Simulation summary

## HI on Ni-terminated δ-Ni2Si(100), indexed with b < a < c
optB88-vdW//rev-vdW-DF2 results
remark: the same calculation in rev-vdW-DF2 missed its lab check on binding energies
adsorption free energy in the harmonic approximation at 200 °C and 10 Pa: 0.29 eV
adsorption free energy in the harmonic approximation at 300 °C and 10 Pa: 0.50 eV
adsorption free energy in the harmonic approximation at 400 °C and 10 Pa: 0.71 eV

## SiO adsorbed on tetragonal MoSi2(110) with mixed Mo/Si termination
optB88-vdW//rev-vdW-DF2 results
remark: the same calculation in rev-vdW-DF2 missed its lab check on binding energies
adsorption free energy in the harmonic approximation at 200 °C and 10 Pa: -1.08 eV
adsorption free energy in the harmonic approximation at 300 °C and 10 Pa: -0.82 eV
adsorption free energy in the harmonic approximation at 400 °C and 10 Pa: -0.57 eV

## Mo(CH2CHCH2)Cp(CO)2 adsorbed on Mo(111)
optB88-vdW//rev-vdW-DF2 results
remark: the same calculation in rev-vdW-DF2 missed its lab check on binding energies; some starts fell apart, so it may be short-lived
adsorption free energy in the harmonic approximation at 200 °C and 10 Pa: -2.18 eV
adsorption free energy in the harmonic approximation at 300 °C and 10 Pa: -1.84 eV
adsorption free energy in the harmonic approximation at 400 °C and 10 Pa: -1.51 eV

## HCN(ads) on Co(0001)
r²SCAN+rVV10//rev-vdW-DF2 results
remark: the same calculation in rev-vdW-DF2 missed its lab check on binding energies
adsorption free energy in the harmonic approximation at 200 °C and 10 Pa: -0.85 eV
adsorption free energy in the harmonic approximation at 300 °C and 10 Pa: -0.60 eV
adsorption free energy in the harmonic approximation at 400 °C and 10 Pa: -0.35 eV